At the HSE06 level, CaYAl₃O₇ (P2₁) shows a calculated smallest direct gap of 6.15 eV and a calculated band gap including spin-orbit coupling of 5.98 eV. At the HSE06 level, EuCuScSe2S (Cmcm) shows a calculated smallest direct gap of 1.35 eV. At the HSE06 level, Na₂LiRhH₄ (Cmcm) shows a calculated smallest direct gap of 1.51 eV and a calculated band gap including spin-orbit coupling of 1.43 eV. According to HSE06, Ni2MnF6 (P-31m) has a calculated smallest direct gap of 5.13 eV. At the r²SCAN+rVV10 level, AlSb₂Te₂BrCl₄ (C2/c) shows a calculated smallest direct gap of 0.82 eV and a calculated band gap including spin-orbit coupling of 0.65 eV. According to HSE06, SrCa(CO3)2 (C2/c) has a calculated smallest direct gap of 6.84 eV and a calculated band gap including spin-orbit coupling of 6.75 eV. According to HSE06, K5Te3 (I4/m) has a calculated smallest direct gap of 0.96 eV, a calculated band gap including spin-orbit coupling of 0.77 eV and a calculated SOC-corrected minimum direct gap of 0.89 eV. According to GW (G0W0 from r²SCAN), PdPtF₆ (R-3) has a calculated smallest direct gap of 3.74 eV, an energy separation between the spin-up and spin-down valence band maxima of 0.27 eV, a separation of the spin-resolved conduction band edges E_c↑ and E_c↓ of 1.02 eV, a quasiparticle renormalization factor Z at the VBM of 0.71 and a Z_CBM of 0.70. According to HSE06, Sb2O5 (Cmmm) has a calculated smallest direct gap of 2.06 eV, a calculated band gap including spin-orbit coupling of 1.29 eV and a calculated SOC-corrected minimum direct gap of 2.06 eV. Experiment gives Sb2O5 (phase not stated) a band gap of 3.0 eV (anodic passive film on the metal). According to HSE06, C₆H₈AuN₃ (C2/m) has a calculated smallest direct gap of 2.42 eV, a calculated band gap including spin-orbit coupling of 2.24 eV and a calculated SOC-corrected minimum direct gap of 2.24 eV. At the HSE06 level, Tl₂PbThS₄ (P2/m) shows a calculated smallest direct gap of 2.17 eV, a calculated band gap including spin-orbit coupling of 1.45 eV and a calculated SOC-corrected minimum direct gap of 1.80 eV. At the HSE06 level, MnUCl₆ (P-31c) shows a calculated smallest direct gap of 3.07 eV. According to HSE06, AgPtF₆ (C2/c) has a calculated smallest direct gap of 1.62 eV and a calculated band gap including spin-orbit coupling of 1.56 eV. At the HSE06 level, Ca₃MgSn₂ (Ibam) shows a calculated smallest direct gap of 0.60 eV, a calculated band gap including spin-orbit coupling of 0.44 eV and a calculated SOC-corrected minimum direct gap of 0.54 eV. According to HSE06, K₃NpO₄(OH)₂ (Pccn) has a calculated smallest direct gap of 3.52 eV, a calculated band gap including spin-orbit coupling of 3.17 eV and a calculated SOC-corrected minimum direct gap of 3.17 eV. At the HSE06 level, KFeZrSe₃ (P2₁/m) shows a calculated smallest direct gap of 0.87 eV. According to HSE06, CsMnCl₃·2H₂O (Pcca) has a calculated smallest direct gap of 5.56 eV. According to HSE06, AgAuTeSe3 (P21/m) has a calculated smallest direct gap of 1.04 eV, a calculated band gap including spin-orbit coupling of 0.27 eV and a calculated SOC-corrected minimum direct gap of 1.06 eV. According to HSE06, LiAuI₂ (R-3m) has a calculated smallest direct gap of 3.48 eV, a calculated band gap including spin-orbit coupling of 2.82 eV and a calculated SOC-corrected minimum direct gap of 3.10 eV. According to HSE06, K₂UCl₄F₂ (P-1) has a calculated smallest direct gap of 3.61 eV. At the GW (G0W0 from r²SCAN) level, Ca4Bi2O (I4/mmm) shows a calculated smallest direct gap of 2.23 eV, a quasiparticle renormalization factor Z at the VBM of 0.78, a Z_CBM of 0.78, a calculated band gap including spin-orbit coupling of 1.47 eV and a calculated SOC-corrected minimum direct gap of 1.73 eV. According to HSE06, (NH₄)₂Cu₃(PO₃F)₄ (P2₁/c) has a calculated smallest direct gap of 4.16 eV. At the HSE06 level, K₂NaNpO₄ (P2/m) shows a calculated smallest direct gap of 3.47 eV. According to HSE06, MgCd3Br8 (R-3m) has a calculated smallest direct gap of 4.19 eV, a calculated band gap including spin-orbit coupling of 4.04 eV and a calculated SOC-corrected minimum direct gap of 4.04 eV. According to HSE06, Fr₅RbF₆ (C2/m) has a calculated smallest direct gap of 6.38 eV, a calculated band gap including spin-orbit coupling of 6.12 eV and a calculated SOC-corrected minimum direct gap of 6.24 eV. According to HSE06, BaCu2CdF8 (I422) has a calculated smallest direct gap of 5.47 eV. According to HSE06, RuP4 (C2/c) has a calculated smallest direct gap of 1.70 eV and a calculated band gap including spin-orbit coupling of 1.45 eV. As measured, RuP4 (r, CdP4 type, P21/c) has a band gap of 0.38 eV (powder, 300 to 500 K, thermal gap, twice the resistivity activation energy, resistivity vs temperature). According to r²SCAN+U, Ca₃Mg₂V₃O₁₂ (I4₁/acd) has a calculated smallest direct gap of 0.60 eV. At the HSE06 level, AlTeS₃ (P2₁/c) shows a calculated smallest direct gap of 0.78 eV, a calculated band gap including spin-orbit coupling of 0.74 eV and a calculated SOC-corrected minimum direct gap of 0.76 eV. According to HSE06, Hg3TiO2F6 (R-3m) has a calculated smallest direct gap of 2.69 eV, a calculated band gap including spin-orbit coupling of 2.55 eV and a calculated SOC-corrected minimum direct gap of 2.66 eV. According to HSE06, Cs2PIBr6 (Fm-3m) has a calculated smallest direct gap of 0.84 eV and a calculated band gap including spin-orbit coupling of 0.00 eV. At the HSE06 level, Li₂YScS₄ (P2/m) shows a calculated smallest direct gap of 2.72 eV and a calculated band gap including spin-orbit coupling of 2.66 eV.